{"formula": "C2HfZr", "sg": "R-3m", "xc": "vdW-DF-cx", "calculated energy gap [eV]": 0.0}
{"formula": "Al2OsRh", "sg": "Fm-3m", "xc": "DFT-PBE", "bulk modulus [GPa]": 220}
{"formula": "Fe2CoPd", "sg": "P4/mmm", "xc": "DFT-r2SCAN", "density of states within about 0.2 eV of the Fermi energy [states/eV per atom]": 0.381, "average band velocity magnitude at EF [10⁵ m/s]": 5.303, "spin polarization near EF [%]": -41.15, "max. atomic spin moment ms [μB]": 3.273}
{"formula": "AlCCrHf", "sg": "P63mc", "xc": "DFT-PBE", "volume [A^3/atom]": 14}